Computed values

crystal  method  remark  result
LaPt5 on Ge(110)  r²SCAN  -  γ_int 0.06 J m⁻²
MoSTe on WS2  r2SCAN+rVV10 with HSE06 band edges  this method failed a lab check: barrier for holes  valence-band offset (WS₂ minus MoSTe) -1.039 eV